Formula	Case	Theory	Remark	Result
reaction (EtCp)* → cyclo[C(CHCH3)CHCHCHCH]* + H* on Co/Si-terminated CoSi2(110)	-	r²SCAN+rVV10//rev-vdW-DF2	the same calculation in rev-vdW-DF2 missed its lab check	barrier height from the adsorbed reactant to the transition state 0.07 eV
reaction Al(N(CH3)2)2(iPr-amd)* → Al(N(CH3)2)2* + iPr-amd* on Al/Cu-terminated θ-CuAl2(101)	iPr-amd: N,N'-diisopropylacetamidinate	optB88-vdW//rev-vdW-DF2	the same calculation in rev-vdW-DF2 missed its lab check; the surface itself rearranges; DFT didn't follow the whole path	barrier height from the adsorbed reactant to the transition state 1.29 eV; E$_a$,app (from the gas-phase reactant) -0.83 eV
reaction Rh(EtCp)(cod)* → Rh(cod)* + (EtCp)* on Rh(211) precovered with 7.9 NH per nm²	1.78 nm² cell, cod: 1,5-cyclooctadiene	RPBE//rev-vdW-DF2	only an estimate, as no saddle converged; the reactant is unbound in this method, so this means little	barrier height from the adsorbed reactant to the transition state 2.66 eV
reaction Co(iPr-amd)2* → Co(iPr-amd)* + iPr-amd* on Co/Si-terminated CoSi(100) precovered with 20.5 Co per nm²	1.56 nm² cell, iPr-amd: N,N'-diisopropylacetamidinate	RPBE//rev-vdW-DF2	may include the slab's own magnetism; only an estimate, as no saddle converged; may be bound too weakly, as this method favours another spin	barrier height from the adsorbed reactant to the transition state 1.42 eV; E$_a$,app (from the gas-phase reactant) 0.93 eV
decomposition of adsorbed RuH$_2$(PF$_3$)$_4$ to adsorbed RuH$_2$(PF$_3$)$_3$ and adsorbed PF$_3$ on Al/Ru-terminated RuAl(110)	-	optB88-vdW//rev-vdW-DF2	the same calculation in rev-vdW-DF2 missed its lab check; a pose with a barely broken bond is lower; only an estimate, as no saddle converged	barrier height from the adsorbed reactant to the transition state 0.31 eV
transfer of one hydrogen atom from CH$_3$OH* to the surface, leaving CH$_3$O*, on Ru(10$\bar{1}$5) initially covered with 1.8 Cp rings/nm²	1.69 nm² of surface per periodic cell	RPBE//rev-vdW-DF2	-	barrier height from the adsorbed reactant to the transition state 0.56 eV; E$_a$ of the reverse step, with the products adsorbed apart as the reference 1.40 eV
reaction Rh(CO)* → Rh* + CO* on Si-terminated MnP-type RhSi(011) (axes b < a < c) precovered with 2.5 Cl per nm²	1.58 nm² of surface per periodic cell	optB88-vdW//rev-vdW-DF2	the same calculation in rev-vdW-DF2 missed its lab check on clean surfaces' barriers	barrier height from the adsorbed reactant to the transition state 1.32 eV; E$_a$ of the reverse step, with the products adsorbed apart as the reference 0.58 eV; ΔE$_{TS}$ relative to the clean surface (gas-phase reference for both) 0.09 eV
reaction IrCp(CO)2* → Ir(cyclo[CCHCHCHCH])(CO)2* + H* on Ir(100)	-	r²SCAN+rVV10//rev-vdW-DF2	the same calculation in rev-vdW-DF2 missed its lab check; an adsorbate's ring lies on the surface, and has nearly left its metal; it probably has a faster way to split	barrier height from the adsorbed reactant to the transition state 0.60 eV
CH$_2$C(CH$_2$)NC(CH$_2$)N* → CH$_2$C(CH$_2$)N* + CH$_2$CN* step on the Ni/Si-terminated NiSi(010) slab (bulk axes ordered b < a < c)	-	optB88-vdW//rev-vdW-DF2	the same calculation in rev-vdW-DF2 missed its lab check; the surface itself rearranges; the barrier may be too low, as DFT didn't follow the whole path	barrier height from the adsorbed reactant to the transition state 0.70 eV
Hf(NH$_2$)F$_2$* → Hf(NH$_2$)F* + F* on Hf/N-terminated HfN(100)	-	r²SCAN+rVV10//rev-vdW-DF2	the same calculation in rev-vdW-DF2 missed its lab check	barrier height from the adsorbed reactant to the transition state 0.94 eV
the reaction SiBrI3* → SiI3* + Br* on Si-terminated ZrSi2(021) (axes c < a < b)	-	r²SCAN+rVV10//rev-vdW-DF2	the same calculation in rev-vdW-DF2 missed its lab check; an adsorbed state has a lower form, perhaps behind a barrier; the surface itself rearranges; only an estimate, as no saddle converged	barrier height from the adsorbed reactant to the transition state 0.15 eV
surface reaction cyclo[C(CH3)(NCH3)N(CH3)SiH](a) → SiHC(CH3)(NCH3)2(a) on the Ni(111) facet	-	optB88-vdW//rev-vdW-DF2	the same calculation in rev-vdW-DF2 missed its lab check; only an estimate, as no saddle converged; further bonds break past the saddle	barrier height from the adsorbed reactant to the transition state 1.73 eV
the reaction MoO2(acac)2* → MoO2(CH3C(O)CC(CH3)O)(acac)* + H* on Mo(110) precovered with 9.1 NH per nm²	1.75 nm² cell, acac: acetylacetonate	r²SCAN+rVV10//rev-vdW-DF2	the same calculation in rev-vdW-DF2 missed its lab check on clean surfaces' barriers; the layer rearranges into a higher form than its reference, and a lower one may exist; the layer has a lower arrangement that the search missed	barrier height from the adsorbed reactant to the transition state 0.83 eV
the reaction MoOCl4* → MoOCl3* + Cl* on Si-terminated Mo3Si(110) precovered with 3.0 N(CH3)2 per nm²	1.35 nm² cell	rev-vdW-DF2	this method missed its lab check on clean surfaces' barriers; the layer rearranges into a higher form than its reference, and a lower one may exist	barrier height from the adsorbed reactant to the transition state 0.22 eV; E$_a$,app (from the gas-phase reactant) -2.88 eV; ΔE$_{TS}$ relative to the clean surface (gas-phase reference for both) 0.53 eV
Si$_3$H$_8$(ads) → SiH$_3$SiH$_2$SiH$_2$(ads) + H(ads) on NiSi$_2$(111) (Si termination, Cl precoverage 8.7 nm⁻²)	1.15 nm² of surface per periodic cell	optB88-vdW//rev-vdW-DF2	the same calculation in rev-vdW-DF2 missed its lab check on clean surfaces' barriers; the surface itself rearranges; the layer rearranges into a higher form than its reference, and a lower one may exist	barrier height from the adsorbed reactant to the transition state 1.70 eV; E$_a$ of the reverse step, with the products adsorbed apart as the reference 0.90 eV; E$_a$,app (from the gas-phase reactant) 1.18 eV; ΔE$_{TS}$ relative to the clean surface (gas-phase reference for both) 1.00 eV
the reaction CH2CH* → CH2C* + H* on Al-terminated Ni2Al3(10-11)	-	RPBE//rev-vdW-DF2	-	barrier height from the adsorbed reactant to the transition state 0.72 eV